| Formula | System | Theory | Remark | Thermochemical threshold energy at 0 K [eV] |
|---|---|---|---|---|
| gas-phase dissociative ionization e⁻ + HfCp(NH2)2 → HfCp(NH2)⁺ + NH2 + 2 e⁻ | - | B2GP-PLYP-D3(BJ)//ωB97X-D3(BJ) | not checked against measurements | 10.36 |
| gas-phase dissociative ionization e⁻ + MeOH → CH2OH⁺ + H + 2 e⁻ | parent molecule: methanol | B2GP-PLYP-D3(BJ)//ωB97X-D3(BJ) | this method's mean absolute error is over its lab check's limit | 11.50 |
| gas-phase dissociative electron attachment e⁻ + GaHMeCl → GaMeCl⁻ + H | - | PBE0-D3(BJ)//ωB97X-D3(BJ) | not checked against measurements | 1.40 |
| gas-phase dissociative ionization e⁻ + SnMe3(CH2SiMe3) → SnMe2(CH2SiMe3) + CH3⁺ + 2 e⁻ | - | r2SCAN-D4//ωB97X-D3(BJ) | not checked against measurements | 12.83 |
| dissociative electron capture by AlF(NH2) in the gas phase giving AlF + NH2⁻ | - | B2GP-PLYP-D3(BJ)//ωB97X-D3(BJ) | not checked against measurements | 1.73 |
| reaction SiCl(NH2)3(g) + e⁻ → Si(NH2)3(g) + Cl⁻(g) | - | CCSD(T)//ωB97X-D3(BJ) | not checked against measurements | 1.60 |
| reaction RuOCl3(g) + e⁻ → RuOCl2⁻(g) + Cl(g) | - | PBE0-D3(BJ)//ωB97X-D3(BJ) | not checked against measurements | -0.55 |
| gas-phase ion-pair production with cation rearrangement (e⁻ + HOCH2CH2OH → HOCH2CH2O⁺ + H⁻ + e⁻) | parent molecule: ethylene glycol | r2SCAN-D4//ωB97X-D3(BJ) | not checked against measurements | 10.07 |
| gas-phase dissociative electron attachment e⁻ + SnMe3(CH2Ph) → SnMe3 + CH2Ph⁻ | - | r2SCAN-D4//ωB97X-D3(BJ) | not checked against measurements | 1.43 |
| the gas-phase dissociative electron attachment e⁻ + HfCp2Br → HfCp2⁻ + Br | - | r2SCAN-D4//ωB97X-D3(BJ) | not checked against measurements | 4.42 |
| gas-phase electron-impact dissociative ionization e + AlI3 → AlI2⁺ + I + 2e | - | ωB97M-V//ωB97X-D3(BJ) | not checked against measurements | 10.45 |
| reaction SnBr3I(g) + e⁻ → SnBr3(g) + I⁻(g) | - | PBE0-D3(BJ)//ωB97X-D3(BJ) | not checked against measurements | -0.64 |
| F⁺ fragment ion production via e⁻ + BF(OH) → B(OH) + F⁺ + 2e⁻ in the gas phase | - | PBE0-D3(BJ)//ωB97X-D3(BJ) | not checked against measurements | 22.68 |
| gas-phase dissociative ionization e⁻ + RhCp(CO)(PF3) → Rh(CO)(PF3) + Cp⁺ + 2 e⁻ | - | PBE0-D3(BJ)//ωB97X-D3(BJ) | not checked against measurements | 11.99 |
| gas-phase dissociative ionization e⁻ + GaMe2(SiH3) → GaMe2 + SiH3⁺ + 2 e⁻ | - | B2GP-PLYP-D3(BJ)//ωB97X-D3(BJ) | not checked against measurements | 10.96 |
| reaction IrCl(OH)(g) + e⁻ → Ir(OH)⁻(g) + Cl(g) | - | ωB97M-V//ωB97X-D3(BJ) | not checked against measurements; a ground state's spin is unsure | 2.86 |
| gas-phase dissociative electron attachment e⁻ + Al(tBu)3 → Al(tBu)2⁻ + tBu | - | ωB97M-V//ωB97X-D3(BJ) | not checked against measurements | 1.76 |
| gas-phase dissociative electron attachment e⁻ + 2-C4F8 → CF3CFCCF3 + F⁻ | parent molecule: (E)-octafluoro-2-butene | r2SCAN-D4//ωB97X-D3(BJ) | not checked against measurements | 1.64 |
| gas-phase electron-impact dissociative ionization e + CF3CH2CH3 → CF3CH2CH2⁺ + H + 2e | parent molecule: 1,1,1-trifluoropropane | PBE0-D3(BJ)//ωB97X-D3(BJ) | - | 13.00 |
| F⁺ fragment ion production via e⁻ + AlFI2 → AlI2 + F⁺ + 2e⁻ in the gas phase | - | r2SCAN-D4//ωB97X-D3(BJ) | not checked against measurements | 23.83 |
| gas-phase ion-pair formation e⁻ + InMe(OiPr) → InMe⁻ + OiPr⁺ (rearranged) + e⁻ | - | B2GP-PLYP-D3(BJ)//ωB97X-D3(BJ) | not checked against measurements | 7.45 |
| reaction TaCl3I(g) + e⁻ → TaCl3⁻(g) + I(g) | - | r2SCAN-D4//ωB97X-D3(BJ) | not checked against measurements; a ground state's spin is unsure | 1.71 |
| gas-phase dissociative ionization e⁻ + InHEt → InH + C2H5⁺ + 2 e⁻ | - | r2SCAN-D4//ωB97X-D3(BJ) | not checked against measurements | 9.17 |
| the gas-phase dissociative electron attachment e⁻ + AuMe3 → AuMe2 + CH3⁻ | - | CCSD(T)//ωB97X-D3(BJ) | not checked against measurements | 1.73 |
| the gas-phase dissociative electron attachment e⁻ + SiF3(NEtMe) → SiF3 + NEtMe⁻ | - | PBE0-D3(BJ)//ωB97X-D3(BJ) | not checked against measurements | 3.80 |
| gas-phase dissociative attachment (e + VO(OH)2 → OH + VO(OH)⁻) | - | CCSD(T)//ωB97X-D3(BJ) | not checked against measurements; some of this molecule's thresholds have a large triples correction | 3.67 |
| electron-impact ion-pair formation from gas-phase Fe(C4H6)(CO)3 producing Fe(C4H6)(CO)2⁻ and CO⁺ | ligand: butadiene | r2SCAN-D4//ωB97X-D3(BJ) | not checked against measurements; the double hybrid and the other functionals disagree | 14.06 |
| the gas-phase dissociative electron attachment e⁻ + MoMe6 → MoMe5⁻ + CH3 | - | B2GP-PLYP-D3(BJ)//ωB97X-D3(BJ) | not checked against measurements | 0.02 |
| gas-phase dissociative electron attachment e⁻ + GaMe2(OiPr) → GaMe(OiPr) + CH3⁻ | - | ωB97M-V//ωB97X-D3(BJ) | not checked against measurements | 3.16 |
| Te⁺ + I + 2e⁻ channel of gas-phase TeI electron ionization | - | r2SCAN-D4//ωB97X-D3(BJ) | not checked against measurements | 10.92 |
| gas-phase ion-pair formation e⁻ + TiCpF → TiCp⁺ + F⁻ + e⁻ | - | PBE0-D3(BJ)//ωB97X-D3(BJ) | not checked against measurements | 8.88 |
| gas-phase dissociative ionization e⁻ + YH(NHMe)2 → Y(NHMe)2 + H⁺ + 2 e⁻ | - | CCSD(T)//ωB97X-D3(BJ) | not checked against measurements | 16.61 |